formula	system	functional	remark	E$_{t}$ − E$_{v}$ (+1/0), a-InGaZnO$_{4}$ [eV]	CTL (+1/0) depth below the a-InGaZnO$_{4}$ CBM [eV]	E$_{t}$ − E$_{v}$ (+1/0), a-SiO$_{2}$ [eV]	CTL (+1/0) depth below the a-SiO$_{2}$ CBM [eV]
an O vacancy near the interface of amorphous SiO2 on amorphous InGaZnO4 (model 2)	0.5 Å into the amorphous SiO2 from interface 2, at a site bonded to 1 Si + 2 Zn	HSE06 hybrid DFT	one site in one model; a metastable level; includes a wider rearrangement of the stack; this method missed its lab check	2.09	0.53	2.85	4.63